{"compound": "the gas-phase dissociative electron attachment e⁻ + SbClBr2 → SbBr2 + Cl⁻", "method": "CCSD(T)//ωB97X-D3(BJ)", "remark": "not checked against measurements", "thermochemical threshold Eth(0 K) [eV]": -0.25}
{"compound": "gas-phase ion-pair formation e⁻ + SnF4(NHMe2) → SnF3(NHMe2)⁺ + F⁻ + e⁻", "method": "B2GP-PLYP-D3(BJ)//ωB97X-D3(BJ)", "remark": "not checked against measurements", "thermochemical threshold Eth(0 K) [eV]": 8.75}
{"compound": "gas-phase dissociative ionization e⁻ + Se(SiMe3) → Se + SiMe3⁺ + 2 e⁻", "method": "CCSD(T)//ωB97X-D3(BJ)", "remark": "not checked against measurements", "thermochemical threshold Eth(0 K) [eV]": 9.65}
{"compound": "electron-induced dipolar dissociation of gaseous ZnH(SiH₃) into H⁻ and Zn(SiH₃)⁺", "method": "PBE0-D3(BJ)//ωB97X-D3(BJ)", "remark": "not checked against measurements", "thermochemical threshold Eth(0 K) [eV]": 9.39}
{"compound": "IO⁺ + O + 2e⁻ channel in electron ionization of gaseous IO₂", "method": "CCSD(T)//ωB97X-D3(BJ)", "remark": "not checked against measurements", "thermochemical threshold Eth(0 K) [eV]": 12.21}
{"compound": "gas-phase dissociative ionization e⁻ + GeCl(OMe) → GeCl + OCH3⁺ (rearranged) + 2 e⁻", "method": "CCSD(T)//ωB97X-D3(BJ)", "remark": "not checked against measurements", "thermochemical threshold Eth(0 K) [eV]": 11.14}
{"compound": "reaction FeI(CO)₄(g) + e⁻ → Fe(CO)₄⁻(g) + I(g)", "method": "PBE0-D3(BJ)//ωB97X-D3(BJ)", "remark": "not checked against measurements", "thermochemical threshold Eth(0 K) [eV]": 0.03}
{"compound": "gas-phase dissociative electron attachment e⁻ + SiMe(OEt)3 → Si(OEt)3⁻ + CH3", "method": "r²SCAN-D4//ωB97X-D3(BJ)", "remark": "not checked against measurements", "thermochemical threshold Eth(0 K) [eV]": 2.52}
{"compound": "the gas-phase dissociative ionization e⁻ + InH3(NHMe2) → InH2(NHMe2)⁺ + H + 2 e⁻", "method": "CCSD(T)//ωB97X-D3(BJ)", "remark": "not checked against measurements", "thermochemical threshold Eth(0 K) [eV]": 8.64}
{"compound": "gas-phase DEA reaction NbCl₅(AsH₃) + e⁻ → NbCl₄(AsH₃) + Cl⁻", "method": "r²SCAN-D4//ωB97X-D3(BJ)", "remark": "not checked against measurements", "thermochemical threshold Eth(0 K) [eV]": -0.44}
{"compound": "gas-phase dissociative electron attachment e⁻ + Si(OEt)3 → Si(OEt)2 + OEt⁻", "method": "ωB97M-V//ωB97X-D3(BJ)", "remark": "not checked against measurements", "thermochemical threshold Eth(0 K) [eV]": 1.05}
{"compound": "gas-phase dissociative electron attachment e⁻ + EtNH2 → NHEt⁻ + H", "system": "parent molecule: ethylamine", "method": "PBE0-D3(BJ)//ωB97X-D3(BJ)", "remark": "not checked against measurements", "thermochemical threshold Eth(0 K) [eV]": 3.64}